formula & system & method & remark & result \\
\hline
amorphous Si3N4 film surface with NH2 and NH site densities of 4.3 and 4.3 nm⁻², respectively & methanethiol adsorbed, surface cell area 1.16 nm² & transition-state theory on rev-vdW-DF2//r²SCAN+rVV10 & not checked against measurements; one patch of a glass that a learned potential made; the slab has a lower form & Arrhenius Ea for molecular desorption at 250 °C 0.48 eV; log10 of the rate constant for non-dissociative desorption in s⁻¹ at 150 °C 10.3; log10 of the rate constant for non-dissociative desorption in s⁻¹ at 250 °C 11.4; log10 of the rate constant for non-dissociative desorption in s⁻¹ at 350 °C 12.1; log10 of the rate constant for non-dissociative desorption in s⁻¹ at 450 °C 12.6 \\
Mo(110) (clean surface) & Mo(CO)6 adsorbed on a full inhibitor layer of benzotriazole (bound by benzotriazole → C6H5N3*; 2.0 per nm²), less one molecule per cell,, surface cell area 1.54 nm² & transition-state theory on r²SCAN+rVV10 & not checked against measurements; the adsorbed molecule has taken so much charge that it has all but reacted; with estimated vibrations & Arrhenius Ea for molecular desorption at 250 °C 5.47 eV; log10 of the prefactor of molecular desorption in s⁻¹ at 250 °C 20.5; log10 of the rate constant for non-dissociative desorption in s⁻¹ at 150 °C -44.7; log10 of the rate constant for non-dissociative desorption in s⁻¹ at 250 °C -32.2; log10 of the rate constant for non-dissociative desorption in s⁻¹ at 350 °C -23.7 \\
amorphous SiO2 with 4.1 OH per nm² & HfCl4 adsorbed on a full inhibitor layer of trimethoxy(phenyl)silane (bound by SiPh(OMe)3 + H* → SiC8H11O2* + CH4O; 2.1 per nm²), less one molecule per cell,, 1.45 nm² cell & transition-state theory on HSE06-D3(BJ)//r²SCAN+rVV10 & not checked against measurements; one patch of a glass that a learned potential made; the reference layer relaxed to a lower form; the slab has a lower form; with estimated vibrations & Arrhenius Ea for molecular desorption at 250 °C 1.49 eV; log10 of the rate constant for non-dissociative desorption in s⁻¹ at 150 °C -0.2; log10 of the rate constant for non-dissociative desorption in s⁻¹ at 250 °C 3.2; log10 of the rate constant for non-dissociative desorption in s⁻¹ at 350 °C 5.5 \\
amorphous Al2O3 film surface with an areal OH density of 7.2/nm² & SiH4 adsorbed, surface cell area 1.11 nm² & transition-state theory on ωB97M-V//r²SCAN+rVV10 & not checked against measurements; includes a surface proton's move; one patch of a glass that a learned potential made; the slab has a lower form & Arrhenius Ea for molecular desorption at 250 °C 0.38 eV; log10 of the rate constant for non-dissociative desorption in s⁻¹ at 150 °C 10.1; log10 of the rate constant for non-dissociative desorption in s⁻¹ at 250 °C 11.0; log10 of the rate constant for non-dissociative desorption in s⁻¹ at 350 °C 11.6; log10 of the rate constant for non-dissociative desorption in s⁻¹ at 450 °C 12.0 \\
Cu(100) (clean surface) & HfCl4 adsorbed on a full inhibitor layer of aniline (bound by aniline → C6H6N* + ½ H2; 3.9 per nm²), less one molecule per cell,, surface cell area 1.01 nm² & transition-state theory on optB88-vdW//r²SCAN+rVV10 & not checked against measurements; the inhibitors move aside, over an unknown barrier; with estimated vibrations & Arrhenius Ea for molecular desorption at 250 °C 1.77 eV; log10 of the rate constant for non-dissociative desorption in s⁻¹ at 150 °C -4.4; log10 of the rate constant for non-dissociative desorption in s⁻¹ at 250 °C -0.4; log10 of the rate constant for non-dissociative desorption in s⁻¹ at 350 °C 2.3 \\
clean TiN (100) facet & MoF6 adsorbed on a full inhibitor layer of bis(dimethylamino)dimethylsilane (bound by SiMe2(NMe2)2 → SiC4H12N* + C2H6N*; 1.1 per nm²), surface cell area 1.78 nm² & transition-state theory on optB88-vdW//r²SCAN+rVV10 & not checked against measurements; its electronic state is in doubt; with estimated vibrations & Arrhenius Ea for molecular desorption at 400 °C 4.49 eV; log10 of the rate constant for non-dissociative desorption in s⁻¹ at 250 °C -25.5; log10 of the rate constant for non-dissociative desorption in s⁻¹ at 400 °C -15.9; log10 of the rate constant for non-dissociative desorption in s⁻¹ at 550 °C -9.7 \\
amorphous HfO2 with 6.7 OH per nm² & trichloro(cyclopentadienyl)hafnium adsorbed on a full inhibitor layer of (dimethylamino)trimethylsilane (bound by SiMe3(NMe2) + H* → SiC3H9* + C2H7N; 2.5 per nm²), less one molecule per cell,, 1.19 nm² cell & transition-state theory on optB88-vdW//r²SCAN+rVV10 & not checked against measurements; one patch of a glass that a learned potential made; with estimated vibrations & Arrhenius Ea for molecular desorption at 250 °C 1.36 eV; log10 of the rate constant for non-dissociative desorption in s⁻¹ at 150 °C 3.8; log10 of the rate constant for non-dissociative desorption in s⁻¹ at 250 °C 6.9; log10 of the rate constant for non-dissociative desorption in s⁻¹ at 350 °C 9.0 \\
bare Ru(0001) & acetic acid adsorbed, 1.01 nm² cell & transition-state theory on optB88-vdW//r²SCAN+rVV10 & not checked against measurements & Arrhenius Ea for molecular desorption at 250 °C 0.88 eV; log10 of the rate constant for non-dissociative desorption in s⁻¹ at 150 °C 6.1; log10 of the rate constant for non-dissociative desorption in s⁻¹ at 250 °C 8.1; log10 of the rate constant for non-dissociative desorption in s⁻¹ at 350 °C 9.5; log10 of the rate constant for non-dissociative desorption in s⁻¹ at 450 °C 10.5 \\
W(110) (clean surface) & MoOCl4 adsorbed on a full inhibitor layer of acetylacetone (enol) (bound by Hacac → C5H7O2* + ½ H2; 2.7 per nm²), surface cell area 1.48 nm² & transition-state theory on rev-vdW-DF2//r²SCAN+rVV10 & not checked against measurements; each molecule is taken to wait as the bound ion; the adsorbed precursor is ionized, so this holds only at about one per cell; with estimated vibrations & Arrhenius Ea for molecular desorption at 400 °C 1.28 eV; log10 of the rate constant for non-dissociative desorption in s⁻¹ at 250 °C 4.2; log10 of the rate constant for non-dissociative desorption in s⁻¹ at 400 °C 7.0; log10 of the rate constant for non-dissociative desorption in s⁻¹ at 550 °C 8.7 \\
clean (010) surface of orthorhombic NiSi (Pnma, b < a and b < c) & MoCl5 adsorbed on a full inhibitor layer of aniline (bound by aniline → C6H6N* + H*; 2.7 per nm²), less one molecule per cell,, surface cell area 1.13 nm² & transition-state theory on rev-vdW-DF2//r²SCAN+rVV10 & not checked against measurements; the slab has a lower form; with estimated vibrations & Arrhenius Ea for molecular desorption at 400 °C 2.64 eV; log10 of the rate constant for non-dissociative desorption in s⁻¹ at 250 °C -8.0; log10 of the rate constant for non-dissociative desorption in s⁻¹ at 400 °C -2.3; log10 of the rate constant for non-dissociative desorption in s⁻¹ at 550 °C 1.3 \\
disordered RuO2/Ru(0001) with 3.8 OH nm⁻², a stand-in for ruthenium's native oxide & bis(ethylcyclopentadienyl)ruthenium adsorbed on a full inhibitor layer of (dimethylamino)trimethylsilane (bound by SiMe3(NMe2) + H* → SiC3H9* + C2H7N; 2.5 per nm²), less one molecule per cell,, surface cell area 1.57 nm² & transition-state theory on r²SCAN+rVV10 & not checked against measurements; one patch of a glass that a learned potential made; with estimated vibrations & Arrhenius Ea for molecular desorption at 250 °C 0.79 eV; log10 of the prefactor of molecular desorption in s⁻¹ at 250 °C 18.2; log10 of the rate constant for non-dissociative desorption in s⁻¹ at 150 °C 8.8; log10 of the rate constant for non-dissociative desorption in s⁻¹ at 250 °C 10.6; log10 of the rate constant for non-dissociative desorption in s⁻¹ at 350 °C 11.8 \\